[HSE06 ΔSCF on r²SCAN+rVV10 geometries] (101) surface of α-cristobalite SiO2 with a single-silanol density of 4.9 nm⁻², O atom (in C6H19N3OTa; bonded to H and Ta; accepting 2 H bonds from O, donating an H bond to O) of the adsorbed product of the step O-Ta(NMe2)4* + H2O → O-Ta(NMe2)3(OH)* + HNMe2 (earlier: Ta(NMe2)5 binds at O-H and loses NMe2 as HNMe2), adsorbed at a surface density of 0.61 × 10¹⁴ per cm² (remark: its lab check passed, but had no case like this; the product may have lower forms): O 1s XPS peak position on a binding-energy scale zeroed at the adsorbate-free surface's vacuum level and calibrated with one measured line = 536.82 eV, O 1s core-level shift with respect to the substrate line = -1.13 eV
[scalar-relativistic r²SCAN] isolated neutral H–Ni diatomic system, lowest-energy electronic solution found, classical scattering integral over the repulsive part of the pair potential, Ni impact on H at rest, energy as E_lab (remark: not checked against measurements): nuclear stopping power per unit atomic number density at 5923 eV = 141 eV Å², nuclear stopping power per unit atomic number density at 17768 eV = 202 eV Å², nuclear stopping power per unit atomic number density at 59228 eV = 243 eV Å², nuclear stopping power per unit atomic number density at 177683 eV = 217 eV Å²
[harmonic transition-state theory on rev-vdW-DF2] the reaction Ru(cyclo[CCHCHCHCH])(Cp)* → Ru(Cp)* + cyclo[CCHCHCHCH]* on Ru(10-15) (remark: this method missed its lab check on barriers): log₁₀ of the forward rate constant k_f (s⁻¹) at 200 °C = 4.2, log₁₀ of the forward rate constant k_f (s⁻¹) at 300 °C = 5.7, log₁₀ of the forward rate constant k_f (s⁻¹) at 400 °C = 6.8, log10 of the backward rate constant in site⁻¹ s⁻¹ at 300 °C and unit coverages = -2.3
[ωB97M-V//ωB97X-D3(BJ)] gaseous MoH2F, name: fluorodihydridomolybdenum: Mo 4d contribution to the orbital from which the electron is removed in vertical ionisation = 72 %, Mo 5s contribution to the orbital from which the electron is removed in vertical ionisation = 13 %, F 2p contribution to the orbital from which the electron is removed in vertical ionisation = 9 %, residual weight of the vertically ionized orbital after projecting out the occupied free-atom shells = 5 %, hole-orbital RMS radius (vertical ionisation) = 1.3 Å
[r2SCAN meta-GGA] MoN [Pnma], H migration by the interstitial mechanism, at the highest saddle for diffusion within the (100) plane, H next to 1 N, host N displaced off the lattice sites: QTAIM atomic charge q(H) = 0.20 e, hydrogen atomic volume V from Bader partitioning = 1.7 Å3
[B3LYP-D4/C-PCM] second transition state of the Si-N bond-breaking wet-etch reaction of Si(NHSiH3)3-NH2 (SiN_x cluster model) with aqueous HF2⁻, 3 further explicit waters, etchant at 1 mol/L, associative path; at this point: Si-N breaks: length of the Si–N bond to the leaving group = 2.692 Å, absolute value of the imaginary frequency = 108 1/cm
[transition-state theory on RPBE//r²SCAN+rVV10] otherwise H-covered Ge(110), reaction SiHCl3(g) → SiCl3* + H* (dissociative adsorption) at two bonded surface atoms (bare Ge and bare Ge), 1.36 nm² cell (remark: r2SCAN+rVV10 missed its lab check on barriers): log10(rate/s⁻¹) per free site from the gas at 1 Torr, 300 °C = -10.9, log10(rate/s⁻¹) per free site from the gas at 1 Torr, 400 °C = -9.1, log10(rate/s⁻¹) per free site from the gas at 1 Torr, 500 °C = -7.8
[ωB97M-V/SMD//B3LYP-D4] the aqueous cleavage of the Zn-O bond of Zn(OH)(H2O)2-OSn(OH)3 (a cluster model of an oxide of In, Ga, Zn or Sn, such as IGZO or ITO) by F⁻, 3 further explicit waters, etchant at 1 mol/L, a path on which the metal first binds the new group (remark: this method missed its lab check; includes the metal's uptake of water; the metal may hold too few waters; forms with a further bridge, which can be much lower, were left out): electronic energy of the pre-reaction complex with respect to the separated reactants = -146.0 kJ/mol, electronic energy of transition state 1 (zinc–fluorine bond formation) referenced to the infinitely separated reactants = -128.8 kJ/mol, electronic energy of the intermediate (bond intact, new non-water ligand on the metal) relative to separated reactants = -178.7 kJ/mol, electronic energy of TS2 (Zn-O bond cleavage) relative to the separated reactants = -142.5 kJ/mol, E_el(product complex) − E_el(separated reactants) = -152.8 kJ/mol
[rev-vdW-DF2] overlayer of CH3O on Al-terminated Al3Ti(110), supercell area of 1.4 nm²: work function at a coverage of 5.7 per nm² = 2.80 eV, mean Bader charge per adsorbate at 5.7 per nm² = -0.96 e, work function at a coverage of 7.1 per nm² = 2.57 eV, mean Bader charge per adsorbate at 7.1 per nm² = -0.97 e
[LAK with a full core hole on r²SCAN geometries] a-InGaO (In:Ga = 1:1), O atom (neighbours In at 2.19 Å (which has 4 O), In at 2.20 Å (5 O), In at 2.21 Å (6 O), In at 2.24 Å (5 O); 2.76 Å from the defect) at an O vacancy (charge 0; the missing O was bonded to 2 In and 1 Ga; nearest metals Ga at 1.7 Å, In at 1.9 Å, In at 2.0 Å, Ga at 3.7 Å and In at 3.7 Å), 1 eV broadening, energies calibrated against the measured ZnO peak (remark: not checked against measurements; a learned potential made the glass; the structure isn't a minimum in HSE06): oxygen K-edge photoabsorption cross section at peak 1 of 3 = 1.06 Mb, peak absorption cross section at the oxygen K edge (2nd peak out of 3) = 0.60 Mb, σ_peak (O K-edge XAS, peak 3 of 3) = 0.86 Mb
[binary-encounter-Bethe (BEB) theory on Hartree-Fock orbitals with an ωB97M-V threshold] gaseous MoCl(OH), name: chloro(hydroxo)molybdenum (remark: not checked against measurements; Hartree-Fock's electronic state may differ from DFT's): total electron impact ionisation cross-section at 70 eV = 9.79 Å², total electron impact ionisation cross-section at 100 eV = 9.60 Å², total electron impact ionisation cross-section at 200 eV = 7.74 Å², total electron impact ionisation cross-section at 500 eV = 4.62 Å², total electron impact ionisation cross-section at 1000 eV = 2.82 Å²
[r²SCAN-D4/SMD//B3LYP-D4] the aqueous cleavage of the Si-O bond of SiF3-OSiH3 (a cluster model of SiO2) by water (helped by HF), 3 further explicit waters, etchant at 1 mol/L, associative path (remark: this method missed its lab check): maximum Gibbs energy rise from the reactants or any on- or off-path minimum to a later transition state at 25 °C = 48.8 kJ/mol, decadic logarithm of the Eyring–Polanyi rate per bond in s⁻¹ at 25 °C with etchant at 1 mol dm⁻³ = 4.2
[r²SCAN-D4//ωB97X-D3(BJ)] the gas-phase dissociative ionization e⁻ + SiH3(tBu) → SiH2(tBu)⁺ + H + 2 e⁻ (remark: not checked against measurements): thermodynamic threshold energy at 0 K = 10.69 eV
[transition-state theory on r²SCAN+rVV10] bare Cu(111) surface, reaction Ru(dmbd)(CO)3 → Ru(CO)3* + dmbd* (Ru(dmbd)(CO)3 = tricarbonyl(2,3-dimethylbutadiene)ruthenium) at a full inhibitor layer of 3-hexyne (bound by hexyne → C6H9* + ½ H2; 2.7 per nm²), less one molecule per cell,, cell footprint 1.48 nm², gas pressure set to 10 Pa (remark: not checked against measurements; an unconfirmed saddle; the inhibitors move aside, over an unknown barrier; with estimated vibrations): E_a(from adsorbed state, 250 °C) in the Arrhenius rate law = 1.19 eV, log10 of the first-order pre-exponential factor for reaction of the adsorbed species in s⁻¹ at 250 °C = 11.1, log10 of the surface reaction rate constant relative to the adsorbed state, k in s⁻¹, T = 250 °C = -0.4, decadic logarithm of the reverse reaction rate constant, k in s⁻¹, at 250 °C = -1.1, log10 of the gross forward rate per site in s⁻¹ at 250 °C, not corrected for the reverse reaction = -7.3
[HSE06 on r²SCAN+rVV10 geometries] monoclinic Hf0.5Zr0.5O2, space group P21/c, doped with magnesium (3.12% of cation sites) and containing 1.56% compensating oxygen vacancies, epitaxially strained to the (111) plane of the polar phase at +1% biaxial strain, in its own lowest-energy orientation, single Zr16Hf15MgO63 SQS (remark: not checked against measurements): ΔE vs. polar Pca21 film = 30.6 meV per formula unit
[r²SCAN+rVV10] amorphous Si3N4 with 4.3 NH2 and 4.3 NH per nm², with adsorbed CH4, undissociated, 0.86 molecules/nm² (remark: one small patch, and a learned potential made the glass; the surface is metastable, as it has a lower form): d_min(H_ads···Si_surf), nonbonded = 3.10 Å, maximum adsorption-induced C–H bond length change = 0.002 Å